rev-vdW-DF2 predicts that cubic CaYPdAg [F-43m, #216] has an average DOS within approximately ±0.2 eV of the Fermi level of 0.634 states/eV per atom and an avg. Fermi velocity v_F of 6.264 10⁵ m/s.
PBEsol predicts that V2Sn [I4/mmm] (-2% biaxial strain in the (100) plane) (remark: without LO-TO splitting) has a highest-frequency Γ mode without LO–TO splitting of 277 cm-1.
r2SCAN predicts that rhombohedral ordered Mg0.8Zn0.2Se [R3m, #160] has a CBM effective mass of 0.20 m_e.
SCAN gives orthorhombic LaYMn2Ru2P4 [C222, #21] an average DOS within approximately ±0.2 eV of the Fermi level of 0.492 states/eV per atom.
r²SCAN+D3(BJ)-ATM predicts that orthorhombic SrPtO3 [Cmcm, #63] has an ε(0) of 11.7.
HSE06 gives trigonal Sn3Sb2Se6 [P-31m, #162] a formation energy from the elements of -0.26 eV atom⁻¹.
PBEsol gives monoclinic ordered InBr0.6I0.4 [C2/m, #12] a mean atomic volume of 36.0 Å3/atom.
PET-OMAD-S (machine-learned potential) predicts that monoclinic HfTaZrSi6 [P2, #3] (remark: without LO-TO splitting) has a highest-frequency Γ mode without LO–TO splitting of 366 cm-1.